DFT results

* adsorbate-free Ru (0001) facet, surface Ru atom (bonded to 9 Ru, and to Cl of the adsorbate; level with the adsorbate-free surface's top heavy atom; one of 3 alike) beside reacted AlMe2Cl (split into CH3Al (on Ru), CH3 (on Ru) and Cl (on Ru)), coverage 0.99 per nm²: PBEsol ΔSCF on r2SCAN+rVV10 geometries (remark: its lab check passed, but had no case like this; other products may be lower) binding energy of the Ru 3d5/2 photoemission line (zero at the Fermi level, calibrated using one measured line) 279.79 eV, EB(Ru 3d5/2) − EB(substrate Ru 3d5/2) -0.21 eV